r2SCAN meta-GGA run on KCu4S3 (102) in #123, Cu-terminated, with Cu and S beneath finished: outward relaxation of surface Cu atoms relative to the slab center = -0.68 Å
r2SCAN meta-GGA run on AuCd-type MoIr (100), MoIr-terminated, with MoIr beneath finished: outward relaxation of surface Mo atoms relative to the slab center = -0.11 Å, outward relaxation of surface Ir atoms relative to the slab center = -0.05 Å
r2SCAN meta-GGA run on FeGa3 in P42/mnm, (111) surface, ending in half a plane of Ga over Ga finished: outward relaxation of surface Ga atoms relative to the slab center = -0.14 Å
r²SCAN+rVV10 run on KSn(C2O4)F (111) in #14, Sn-terminated, with half a layer of O, O, F and K beneath finished: outward relaxation of surface Sn atoms relative to the slab center = 0.01 Å
r²SCAN+rVV10 run on NaBC6H3F5 (100) in #4, HF-terminated, with F beneath finished: outward relaxation of surface F atoms relative to the slab center = -0.03 Å, outward relaxation of surface H atoms relative to the slab center = -0.05 Å
r²SCAN+rVV10 run on yellow thallium monoiodide (111), I-terminated, with Tl beneath finished: outward relaxation of surface I atoms relative to the slab center = -0.14 Å
r²SCAN+U run on angelellite (Fe4O3(AsO4)2), (1-11) surface, O-terminated, with FeO beneath finished: outward relaxation of surface O atoms relative to the slab center = 0.04 Å
r²SCAN+U run on Ti2VO5 (100) in #15, terminated by half a layer of VO, with O beneath finished: outward relaxation of surface O atoms relative to the slab center = -0.03 Å, outward relaxation of surface V atoms relative to the slab center = -0.34 Å